Calculated properties

Formula & Case & Theory & Result \\
\hline
HfO$_2$ in the antipolar orthorhombic phase, space group Pbca (No. 61) & clamped to the polar phase's (011) plane at 0% biaxial strain, in its own lowest orientation & r2SCAN+rVV10 & effective number of nearest neighbors of Hf 6.9; average bond length l$_{av}$ of Hf 2.136 Å; effective number of nearest neighbors of O 3.5; average bond length l$_{av}$ of O 2.134 Å \\
t-phase Hf$_{0.5}$Zr$_{0.5}$O$_2$ (space group P42/nmc) & stress-free, one quasi-random Hf16Zr16O64 cell & r2SCAN+rVV10 & effective number of nearest neighbors of Hf 6.6; average bond length l$_{av}$ of Hf 2.141 Å; effective number of nearest neighbors of Zr 6.7; average bond length l$_{av}$ of Zr 2.154 Å; effective number of nearest neighbors of O 3.3; average bond length l$_{av}$ of O 2.147 Å \\